Calculated properties

crystal  symmetry  method  remark  result  experiment
orthorhombic Tl2Te3 (dithallium tritelluride)  Pnma, No. 62  r2SCAN  -  calculated density 7.27 g/cm^3; cohesive energy 2.42 eV/atom  Tl2Te3 (monoclinic, Cc): density = 7.988 g/cm³ (X-ray density, X-ray diffraction)
orthorhombic ordered Ga0.2Al0.8  Cmcm, No. 63  PBEsol, at 300 K with vibrations  -  finite-temperature volume V at 300 K (DFT-PBEsol, vibrations included) 16.86 Å³/atom  -
triclinic NaVWO6  P-1, No. 2  r2SCAN  -  net magnetic moment μ 0.0 μB/atom  -
CsCl-type CaCd  -  r2SCAN  -  net magnetic moment μ 0.0 μB/atom  -
Ag3I2Cl  R3m  HSE06  -  theoretical smallest direct gap 2.39 eV  -
CsPdH  Cmcm  r2SCAN  -  calculated density 5.01 g/cm^3; energy relative to the most stable decomposition products -40 meV/atom; cohesive energy 2.67 eV/atom  -
rhombohedral MnFe6Rh  R-3m, No. 166  r2SCAN  -  calculated density 8.14 g/cm^3; cohesive energy 4.61 eV/atom; Fermi-level density of states 0.439 per eV per atom  -
TlSe-type indium monotelluride  -  r2SCAN+rVV10  -  formation enthalpy -0.4 eV/atom  formation enthalpy = -17.2 kcal/mol (298 K)
rhombohedral LiHo(CO3)2  R-3, No. 148  r2SCAN  -  formation enthalpy -2.3 eV/atom  -
hP12-WB2  P63/mmc  r2SCAN  -  calculated density 12.45 g/cm^3; energy relative to the most stable decomposition products 34 meV/atom; cohesive energy 7.12 eV/atom; Fermi-level density of states 0.25 per eV per atom  WB2 (hexagonal): density = 12.75 g/cm³
ZrNb3  Fm-3m  r2SCAN  the magnetic order is undecided  net magnetic moment μ 0.0 μB/atom  -
tetragonal NaBiF4 (sodium bismuth fluoride)  P4/mmm, No. 123  PBE  -  calculated density 5.72 g/cm^3; energy relative to the most stable decomposition products -41 meV/atom; cohesive energy 3.93 eV/atom  -
hexagonal AgBr (silver bromide)  P63/mmc, No. 194  r2SCAN, of the electrons alone  -  refr. index 2.286; optical birefringence 0.130  AgBr (Fm-3m): refractive index = 2.24 (at 650 nm)
Na2TaH5  R-3m  r2SCAN  -  formation enthalpy -0.2 eV/atom  -
orthorhombic RuAs (ruthenium arsenide)  Pnma, No. 62  r2SCAN+rVV10  -  calculated density 9.69 g/cm^3; cohesive energy 5.20 eV/atom; Fermi-level density of states 0.171 per eV per atom  -
Tc2Be  I4/mmm  r2SCAN  -  calculated density 9.20 g/cm^3; energy relative to the most stable decomposition products 89 meV/atom; cohesive energy 5.64 eV/atom; Fermi-level density of states 0.44 per eV per atom  -